DFT results

Q: What does LDA on r²SCAN+rVV10 geometries give for a vacuum-separated Hf0.5Zr0.5O2 (001) slab containing 6 cation layers and constructed from the monoclinic structure (space group P21/c) (Hf/Zr planar ordering, 2×1 surface supercell, bare, 2 Sm_Hf and 1 V_O per 53 Å² cell, dopants in the second cation layer at the face that was at the lower vacuum level before doping) (remark: not checked against measurements)?
A: The Sm incorporation energy from bixbyite Sm2O3 with monoclinic HfO2 formed is 0.423 eV per Sm and the doping-induced shift in the vacuum-level offset (high-E_vac side minus low-E_vac side, as assigned before doping) is 0.63 eV.

Q: What does DFT-r2SCAN give for Si on the Hf site next to the Cu interstitial in monoclinic hafnium dioxide (q = +3) (remark: such values missed their lab check, which had only other elements)?
A: The initial-state Hf 4f BE shift vs. pristine bulk (one atom, 3.2 Å from defect center) is 0.67 eV, the initial-state Hf 4f BE shift vs. pristine bulk (one atom, 3.3 Å from defect center) is 0.60 eV, the initial-state Hf 4f BE shift vs. pristine bulk (one atom, 3.4 Å from defect center) is 1.02 eV, the initial-state Hf 4f BE shift vs. pristine bulk (one atom, 3.9 Å from defect center) is 0.74 eV and the initial-state Hf 4f BE shift vs. pristine bulk (one atom, 4.1 Å from defect center) is 0.56 eV.

Task: estimate the HSE06 on r²SCAN geometries result for an In atom (neighbours O at 2.06, 2.08, 2.16, 2.25 and 2.40 Å; nearest metal Zn at 3.23 Å; 2.36 Å from the defect) at interstitial H (charge +1; as a hydroxyl; nearest metals In at 2.4 Å, Zn at 2.4 Å, Zn at 2.5 Å, Zn at 2.6 Å and Zn at 2.7 Å) in amorphous In-Ga-Zn oxide (In:Ga:Zn = 2:1:3) (remark: such values missed their lab check, which had only other elements; a learned potential made the glass).
Answer: indium-115 quadrupolar coupling C_Q -233 MHz and quadrupolar asymmetry 0.86

Q: What does PBE0-D3(BJ)/SMD//B3LYP-D4 with no outer waters give for the aqueous conversion of [Sb(C10H13N2O8)] (roughly square pyramidal, singlet, ligand bound by 2 amine N and 3 carboxyl O, protonated at carboxyl O) to [Sb(C10H13N2O8)(H2O)] (pentagonal pyramidal, singlet, ligand bound by 2 amine N and 3 carboxyl O, protonated at carboxyl O) (balanced by liquid water; ligand, in any protonation state: ethylenediaminetetraacetate) (remark: not checked against measurements)?
A: The ΔG°(25 °C) is 29.7 kJ/mol.